| Crystal | Case | Theory | Remark | Isotropic ⁶⁹Ga hyperfine coupling a [MHz] | Axial ⁶⁹Ga hyperfine coupling b (A∥ = a + 2b) [MHz] |
|---|---|---|---|---|---|
| hexagonal GaN | (B(Ga) + Li(Ga)) complex, charge -1, spin 1/2, about C1 symmetry, nucleus: Ga with 4 N at 1.93 to 2.00 Å, 4.38 Å from the atom with the most spin | r2SCAN on HSE06 geometries | the isotropic part lacks core polarization; in a test radical the isotropic part was over 25% off the all-electron value | 28.1 | 7.63 |
| monoclinic Ga₂O₃ | (In(Ga) + V(Ga)) complex, charge -2, spin 1/2, on the Ga site with 4 O at a mean 1.84 Å and the Ga site with 6 O at a mean 2.00 Å, about Cs symmetry, nucleus: Ga with 4 O at 1.83 to 1.87 Å, 3.23 Å from the atom with the most spin, mean of 2 alike | PBEsol on HSE06 geometries | the isotropic part lacks core polarization | -4.95 | 0.39 |